Calculations on CH3 adsorbed at Co/Si-terminated CoSi(100) with 0.6 nm⁻² of pre-adsorbed iPr-dad (1.56 nm² cell, iPr-dad: 1,4-diisopropyl-1,4-diazabutadiene) with optB88-vdW//rev-vdW-DF2 (remark: the same calculation in rev-vdW-DF2 missed its lab check on clean surfaces) yield an adsorption energy (negative values indicate binding) of -2.26 eV.